We ran HSE06 on the Cu_{Ge} defect in rutile germanium(IV) oxide (charge -2, spin 1/2, about C2h symmetry, nucleus: Ge with 6 O at 1.79 to 1.93 Å, 3.44 Å from the atom with the most spin, mean of 4 alike) (remark: the isotropic part lacks core polarization) and found that its ⁷³Ge A-tensor principal component with the smallest absolute value is 0.81 MHz, its ⁷³Ge principal hyperfine coupling constant of intermediate magnitude is 0.98 MHz and its ⁷³Ge principal hyperfine coupling constant (largest in magnitude) is 0.99 MHz. When Fe on Si's site in zinc-blende SiGe [F-43m] (an ordered alloy, charge 0, spin 2, about C3v symmetry, nucleus: Ge with 3 Si at 2.39 to 2.40 Å and 1 Fe at 2.47 Å, 2.47 Å from the atom with the most spin) is calculated with HSE06 (remark: the isotropic part lacks core polarization), the ⁷³Ge A-tensor principal component with the smallest absolute value is -1.83 MHz, the ⁷³Ge principal hyperfine coupling constant of intermediate magnitude is -1.83 MHz and the ⁷³Ge principal hyperfine coupling constant (largest in magnitude) is 2.18 MHz. When the Co_{Ge} defect in germanium (Ge) (at the measured lattice, charge -2, spin 3/2, about Td symmetry, nucleus: Ge with 4 Ge at 2.44 to 2.46 Å, 3.97 Å from the atom with the most spin, mean of 12 alike) is calculated with HSE06 (remark: the isotropic part lacks core polarization), the ⁷³Ge A-tensor principal component with the smallest absolute value is -3.81 MHz, the ⁷³Ge principal hyperfine coupling constant of intermediate magnitude is -3.88 MHz and the ⁷³Ge principal hyperfine coupling constant (largest in magnitude) is -4.48 MHz. When a Ge_{Si}-C_{Si} pair in beta-trisilicon tetranitride [P6_3/m] (charge +1, spin 1/2, about C1 symmetry, nucleus: Ge with 4 N at 1.80 to 1.90 Å, part of the defect, 3.34 Å from the atom with the most spin) is calculated with HSE06 (remark: the isotropic part lacks core polarization), the ⁷³Ge A-tensor principal component with the smallest absolute value is 1.28 MHz, the ⁷³Ge principal hyperfine coupling constant of intermediate magnitude is 1.50 MHz and the ⁷³Ge principal hyperfine coupling constant (largest in magnitude) is 1.64 MHz.